We ran HSE06 on r2SCAN+rVV10 geometries on zinc blende Al0.67Sc0.33N with Zn on 8.33% of the cation sites and Ti on 8.33% of the cation sites (stress-free, one quasi-random Al24Sc16Ti4Zn4N48 cell) (remark: not checked against measurements) and found that its energy relative to the wurtzite phase is 107.0 meV per formula unit.